DFT results

DD-r2SCAN predicts that a Ti vacancy (V_{Ti}) in anatase (titania) (M_tot = 1 μ_B at q = -3, M_tot = 0 μ_B at q = -4) (remark: one charge is never the lowest (negative U); the host also self-traps holes; from an extrapolated curve; such barriers missed their lab check, and real ones can be far lower) has a classical hole trapping barrier from configuration-coordinate potential energy curves, defect charge -4 before capture of 0.00 eV and a Marcus barrier for hole capture in charge state -4 of 0.00 eV.